Calculated properties

Within r2SCAN, a CTiV₂(100) slab [Cmcm, no. 63] (CTiV2 termination above CTiV2) is found to have an isotropic surface stress f (tensile positive) of 3.9 N/m.

Within r2SCAN, the (0001) surface of Sc4Ru3Al [R-3m] (ending in half a plane of Al over Sc) is found to have an isotropic surface stress f (tensile positive) of 2.4 N/m.

Within r2SCAN, a NbRhSi(210) slab [Pnma, no. 62] (Si termination above Nb) is found to have an isotropic surface stress f (tensile positive) of 2.8 N/m.

a FeO₇P₂Sr(001) slab [P2₁/c, no. 14] (O termination above Sr) was studied in r2SCAN+U, where its isotropic surface stress f (tensile positive) equals 0.1 N/m.

a rock-salt PSc(111) slab [Fm-3m, no. 225] (a half-occupied layer of Sc termination above P) was studied in r2SCAN, where its isotropic surface stress f (tensile positive) equals -1.2 N/m.

The (10-10) surface of Ba4Ir2O9 [P-3m1] (ending in half a plane of O over O) was studied in r2SCAN, where its isotropic surface stress f (tensile positive) equals 0.9 N/m.

Within r2SCAN, a Rh₅Sr₈(111) slab [Pm-3m, no. 221] (a half-occupied layer of Rh termination above 4 Sr) is found to have an isotropic surface stress f (tensile positive) of 1.7 N/m.

a Ti3P-type Nb₃Si(110) slab (Nb termination above Nb, Nb and Si) was studied in r2SCAN, where its isotropic surface stress f (tensile positive) equals 0.5 N/m.

an As₂Cd₂Sr(10-12) slab [P-3m1, no. 164] (As termination above Cd) was studied in r2SCAN+rVV10, where its isotropic surface stress f (tensile positive) equals 0.2 N/m.

a CdCu₂GeS₂Se₂(001) slab [C2, no. 5] (a half-occupied layer of Cd termination above Se) was studied in r2SCAN, where its isotropic surface stress f (tensile positive) equals 1.0 N/m.

Within r2SCAN, the (001) surface of MgNi2O4 [I41/amd] (ending in half a plane of Mg over 2 O) is found to have an isotropic surface stress f (tensile positive) of 1.5 N/m.

Within r2SCAN+rVV10, a BiF₅(110) slab [I4/m, no. 87] (F termination above F and BiF) is found to have an isotropic surface stress f (tensile positive) of -0.1 N/m.

Within r2SCAN, an ErRuSi(101) slab [Pnma, no. 62] (Er termination above ErSi) is found to have an isotropic surface stress f (tensile positive) of 1.8 N/m.

an ordered Hf₀.₅Zr₀.₅N(0001) slab [R-3m, no. 166] (a half-occupied layer of Hf termination above N) was studied in r2SCAN, where its isotropic surface stress f (tensile positive) equals 0.3 N/m.

The (101) surface of Co4Ga [I4/m] (ending in half a plane of Ga over Co) was studied in r2SCAN, where its isotropic surface stress f (tensile positive) equals 2.2 N/m.

a CoGe₂(110) slab [Cmce, no. 64] (Ge termination above Co) was studied in r2SCAN, where its isotropic surface stress f (tensile positive) equals 0.9 N/m.